Computed values

## amorphous InGaZnO4 (cooled at 3 K/ps), O atom (neighbours Ga at 1.81 Å (which has 4 O), Zn at 1.95 Å (4 O), In at 2.19 Å (6 O); H at 2.20 Å; 2.2 Å from the defect) at interstitial H (charge 0; as H on metal; nearest metals Zn at 1.7 Å, Ga at 2.1 Å, Zn at 2.8 Å, Ga at 3.2 Å and In at 3.4 Å)
r2SCAN meta-GGA results
remark: a learned potential made the glass; this form is never the stable one in HSE06
s-like net spin within the atom's PAW radius: 0.004 electrons
l = 1 projected spin population in the atom's PAW augmentation sphere: 0.089 electrons